DFT results

When NbTe₂Se in Pm, #6 is calculated with r2SCAN+D3(BJ) (remark: doubtful: the cell and its end members may not have kept one structure), the mixing enthalpy with respect to P21/m NbTe₃ and P21/m NbSe₃ is 21.78 meV/atom. We ran TM on Nb2Te3Se3 in Pm (remark: doubtful: it includes the strain energy of another functional's geometry) and found that its mixing enthalpy with respect to P21/m NbTe₃ and P21/m NbSe₃ is 13.15 meV/atom.